formula	system	functional	remark	result
Zr substituting for Al at the Σ3 (112)[11̄0] symmetric tilt grain boundary in RhAl with the CsCl structure	A = 0.87 nm² per solute	RPBE	not checked against measurements	segregation energy from a substitutional site in bulk RhAl (negative if bound) (most stable site) -0.56 eV
RhAl(110)/O-terminated α-quartz SiO₂(0001) coincidence interface with Ni substituted on Al sites	substituting on the most open Al site, one solute atom per 1.25 nm², matched at 10:6 surface cells, rotated by 0°, SiO₂ strained by 0.9% and -1.1%	r²SCAN	not checked against measurements; an idealized interface, with no sites tried inside the SiO2; the partner has distorted	segregation energy from a substitutional site in bulk RhAl (negative if bound) 0.95 eV